Computed values

[r2SCAN] Mg₂InN (P6₃/mmc, no. 194), neutral vacancy on the In sublattice (VIn), In-rich: formation energy = 0.44 eV